r²SCAN run on amorphous InGaZnO₄ generated with a cooling rate of 270 K/ps, Ga atom (bonded to 4 O; to 5 O without the defect; 3.27 Å from the defect) at an O vacancy holding one H (charge -1; as H on metal; the missing O was bonded to 2 In and 2 Zn; nearest metals Zn at 1.8 Å, In at 2.1 Å, Zn at 2.1 Å, In at 2.4 Å and Ga at 3.3 Å) (remark: not checked against measurements; a learned potential made the glass; it may ionize in a larger cell; metals trap two of the electrons, and in HSE06 such forms are almost never as stable as charge +1; without the cell's charged background, about 0.2 eV higher per unit of positive charge; with the core hole its sign may differ) finished: Ga 1s binding energy shift without final-state effects, relative to the Ga average in the defect-free film = -0.30 eV, ΔE_B(Ga 1s, initial state) with respect to the same site in the defect-free cell = -0.03 eV